{"formula": "Zn5S3Te2", "sg": "C2, #5", "case": "+3% uniaxial strain along [010]", "xc": "DFT (PBEsol)", "longest distance from S to its first shell of neighbours [Å]": 2.373, "mean transverse strain [%]": -1.063}
{"formula": "MoWS4", "sg": "C2/m, #12", "case": "-0.5% biaxial strain in the (100) plane", "xc": "PBE+D3(BJ)", "longest distance from S to its first shell of neighbours [Å]": 2.403, "strain normal to the (100) plane [%]": 0.169}
{"formula": "Sb2SSeI2", "sg": "P21/m, #11", "case": "-1.6% uniaxial strain along [001]", "xc": "PBE+D3(BJ)", "longest distance from S to its first shell of neighbours [Å]": 2.687, "mean transverse strain [%]": 0.406}
{"formula": "MgCd2ZnS4", "sg": "Pmmm, #47", "case": "at 6 GPa", "xc": "DFT (PBE)", "longest distance from S to its first shell of neighbours [Å]": 2.651, "change in volume [%]": -6.590}
{"formula": "Mo2SSe2Te", "sg": "Pm, #6", "case": "-2% uniaxial strain along [010]", "xc": "r²SCAN+D3(BJ)", "longest distance from S to its first shell of neighbours [Å]": 2.435, "mean transverse strain [%]": 0.400}
{"formula": "Sb4S3Se3", "sg": "Pmc21", "xc": "PBE+D3(BJ)", "longest distance from S to its first shell of neighbours [Å]": 2.683}
{"formula": "KCuZrS3", "sg": "Cmcm, #63", "xc": "DFT (PBE)", "longest distance from S to its first shell of neighbours [Å]": 2.623}
{"formula": "Na3AgS2", "sg": "Ibam", "case": "-0.5% biaxial strain in the (001) plane", "xc": "DFT (PBEsol)", "longest distance from S to its first shell of neighbours [Å]": 2.354, "strain normal to the (001) plane [%]": 0.523}
{"formula": "AgCuAs2S2", "sg": "Pmn21", "xc": "DFT (PBE)", "longest distance from S to its first shell of neighbours [Å]": 2.542}
{"formula": "AuSbS2", "sg": "C2/m, #12", "case": "at 1 GPa", "xc": "DFT (PBE)", "longest distance from S to its first shell of neighbours [Å]": 2.796, "change in volume [%]": -2.187}
{"formula": "MoReS4", "sg": "Cm", "case": "+2.4% uniaxial strain along [010]", "xc": "PBE+D3(BJ)", "longest distance from S to its first shell of neighbours [Å]": 2.432, "mean transverse strain [%]": -0.731}
{"formula": "MnS2", "sg": "Pnma", "case": "+0.8% biaxial strain in the (001) plane", "xc": "DFT (PBEsol)", "longest distance from S to its first shell of neighbours [Å]": 2.316, "strain normal to the (001) plane [%]": -0.747}
{"formula": "Pb6S3Se2Te", "sg": "P2/m, #10", "case": "-1% uniaxial strain along [100]", "xc": "DFT (PBEsol)", "longest distance from S to its first shell of neighbours [Å]": 3.053, "mean transverse strain [%]": 0.331}
{"formula": "Ge2STe", "sg": "Cm, #8", "case": "at 6 GPa", "xc": "r2SCAN meta-GGA", "longest distance from S to its first shell of neighbours [Å]": 2.531, "change in volume [%]": -12.90}
{"formula": "In2SeS", "sg": "Pmn21, #31", "case": "at 6 GPa", "xc": "DFT (PBE)", "longest distance from S to its first shell of neighbours [Å]": 2.635, "change in volume [%]": -17.79}
{"formula": "laffittite (AgHgAsS3)", "case": "+0.8% biaxial strain in the (010) plane", "xc": "r2SCAN meta-GGA", "longest distance from S to its first shell of neighbours [Å]": 2.957, "strain normal to the (010) plane [%]": -0.606}